{"compound": "bare TiN(100)", "system": "reaction MeOH → OMe* + H* (dissociative adsorption), 1.16 nm² cell", "method": "transition-state theory on r²SCAN+rVV10", "remark": "this method missed its lab check on barriers; its electronic state is in doubt", "log10 of the rate constant of crossing the barrier in s⁻¹ (from the adsorbed state, 100 °C)": 9.5, "log10 of the rate constant of crossing the barrier in s⁻¹ (from the adsorbed state, 200 °C)": 10.1, "log10 of the rate constant of crossing the barrier in s⁻¹ (from the adsorbed state, 300 °C)": 10.5, "log10 of the rate constant of crossing the barrier in s⁻¹ (from the adsorbed state, 400 °C)": 10.8}
{"compound": "4H-SiC", "space_group": "P63mc", "system": "Re on Si's site, 4H polytype, charge 0, spin 1/2, on the hexagonal site of Si, about Cs symmetry, nucleus: Si with 4 C at 1.88 to 1.89 Å, 3.14 Å from the atom with the most spin, mean of 2 alike", "method": "HSE06", "remark": "a mean over unlike nuclei or directions", "net spin on the atom (in its Voronoi cell) [electrons]": 0.006, "net s spin on the atom (in its PAW sphere) [electrons]": 0.001, "net p spin on the atom (in its PAW sphere) [electrons]": 0.004}